Calculated properties

* Au4InSn2Sb [Pmm2]: HSE cell volume per atom 21.9 Å³ per atom
* Hf2N5TiZr2 [I4mm], (110) facet, 4.5 Å film: vdW-DF-cx (remark: doubtful: it includes the strain energy of another functional's geometry) specific surface energy 1.95 J/m²
* Mo5Ta2 [R-3m], (0001) facet, 19.3 Å film: GGA-PBEsol specific surface energy 3.27 J/m²
* Ti4O5 [I4/m], V substituting for Ti, 1 in 16: r²SCAN (remark: doubtful) total magnetic moment per cell 2.866 μB
* YScSb [P4/nmm]: MS-PBEl (remark: doubtful: it includes the strain energy of another functional's geometry) E_form -0.92 eV/atom
* PdSb2Ti5 [I4/mcm]: SevenNet-l3i5 (machine-learned potential) (remark: without LO-TO splitting) highest phonon wavenumber at q = 0 (without LO–TO splitting) 295 1/cm
* Ge2NbRu3 [P4/mmm], (101) facet, 5.7 Å film: HSE work function Φ 4.30 eV
* AuGa2Pd5Sr2 [P4mm]: v2-sregTM reflectance at 589 nm 60.89 %, index of refraction at 589 nm 2.011, imaginary part of the refractive index at 589 nm 3.391, index of refraction at 193 nm 1.157, imaginary part of the refractive index at 193 nm 1.115
* C4GeN8Si [P-43m]: GGA-PBEsol conduction-band effective mass 1.13 mₑ
* CoMgO3 [R-3]: vdW-DF maximum site-projected spin moment 0.712 μB
* Co3Ga2Y [P6/mmm]: HSE N(E) within ~0.4 eV of E_F 0.348 states/eV per atom, spin polarization ratio near the Fermi energy 4.12 %, maximum site-projected spin moment 1.883 μB
* SbTi3 [Pm-3m]: GGA-PBEsol N(E) within ~0.2 eV of E_F 1.461 states/eV per atom, average Fermi velocity 2.350 10⁵ m/s
* tetragonal Ru2Si3 [P-4c2]: HSE calculated E_g 0.89 eV [experimental value: band gap = 0.44 eV (high-temperature, thermal gap)]
* CHfN2Ti2 [P-3m1], oxygen on the nitrogen site (site 3 of 3), 1 in 16: MACE-MPA-0 (machine-learned potential) energy of substitution -1.77 eV
* V12SnGe3 [Pmmm], As substituting for Ge (site 2 of 2), 1 in 6: r²SCAN N(E) within ~0.4 eV of E_F 1.121 states/eV per atom
* Al3RhS6 [R-3], (11-20) facet, 9.0 Å film: HISS electron affinity χ 5.54 eV
* LiNi2Si [Fm-3m]: mBEEF N(E) within ~0.2 eV of E_F 0.574 states/eV per atom, average Fermi velocity 5.104 10⁵ m/s
* B2V2Zr [I4/mmm], niobium on the vanadium site, 1 in 10: N12 energy of substitution 0.66 eV
* Cd2HgSe3 [Imm2], arsenic on the mercury site, 1 in 5: rev-vdW-DF2 (remark: doubtful: it includes the strain energy of another functional's geometry) energy of substitution 1.46 eV
* HfS2Te2W [Cm]: MS-PBEl calculated E_g 0.00 eV
* Sc4AsTe3 [I4/mmm], (100) surface, 8.5 Å film: HSE calculated E_g 0.00 eV
* Co4Pt3Pd [P4/mmm]: HSEsol (remark: doubtful: it relaxed to a cell whose proportions differ from the given one's by over 8%) N(E) within ~0.4 eV of E_F 0.325 states/eV per atom, spin polarization ratio near the Fermi energy -38.62 %, maximum site-projected spin moment 2.449 μB
* IrMg2Si2 [P4/mbm]: DFT-LDA N(E) within ~0.4 eV of E_F 0.179 states/eV per atom
* AlCaHSi [P3m1], (11-20) facet, 8.2 Å film: HSE electron affinity χ 3.40 eV
* berndtite (tin disulfide) [P-3m1], rhenium on the tin site, 1 in 9: DFT-LDA (remark: doubtful: the moment doesn't fit the electron count, so bands are partly filled on this k-mesh) total magnetic moment per cell 1.386 μB, maximum site-projected spin moment 0.689 μB
* CTiV [I-4m2], (100) facet, 8.2 Å film: r²SCAN average nearest-neighbor distance 2.003 angstrom, distance between the top and bottom atomic planes of the slab 6.415 angstrom, minimum nearest-neighbour distance 1.922 angstrom
* Gd2S3 [Pnma]: HSE calculated largest eigenvalue gap in the neighborhood of the Fermi level 1.159 eV, calculated electronic gap between occupied and empty levels 1.159 eV, maximum site-projected spin moment 7.015 μB [experimental value: Gd2S3 (phase not stated): band gap = 2.55 eV]
* Mg2O4Zr [C2/m], neutral magnesium vacancy, 42-atom cell: TASK total magnetic moment per cell 2 μB, maximum site-projected spin moment 0.571 μB
* Ba2CaSr [P4mm]: OFR2 (remark: doubtful: it includes the strain energy of another functional's geometry) E_form 0.02 eV/atom
* AuInZr [P6_3/mmc], neutral zirconium on the gold site, 36-atom cell: r²SCAN N(E) within ~0.4 eV of E_F 0.506 states/eV per atom
* Al3Pt2Rh [P4/mmm]: r²SCAN a-axis length 2.926 angstrom, unit cell dimension c 9.828 angstrom, crystallographic density D_x 11.33 g/cm^3, average nearest-neighbor distance 2.624 angstrom, minimum nearest-neighbour distance 2.582 angstrom
* Al3Co2Mn [P4/mmm], (110) facet, 4.0 Å film: r²SCAN (remark: doubtful) work function Φ 4.47 eV